Computed values

## alpha-cristobalite SiO2 (101) surface carrying 4.9 × 10¹⁴ single silanols/cm², band of the bend of OH bonded to Si (the 2nd highest in wavenumber of 6 such; one mode per cell) at the reacting site before the step Si-O-H* + HfCl4 → Si-O-HfCl3* + HCl (earlier: SiCl4 binds at O-H and loses Cl as HCl, then H2O replaces the grafted group's Cl with OH, releasing HCl (three times)), simulation cell of 1.6 nm²
r2SCAN+rVV10 results
remark: such values missed their lab check in r2SCAN+rVV10
harmonic normal-mode frequency: 1085 1/cm
harmonic frequency ω of the deuterated analog (D for H): 799 1/cm

## gallium(III) nitride, defect pair of a B substitutional on Ga and an As substitutional on N, charge +1, Cs symmetry, local vibrational mode: the 3rd highest of 7, mostly of atoms other than the defect's B, in a phonon gap
DFT (r2SCAN) results
remark: its lab check passed, but had no case like this
mode frequency (harmonic): 511 1/cm
ν̃_harm (¹⁴N → ¹⁵N at an N 1.57 Å from the defect B): 501 1/cm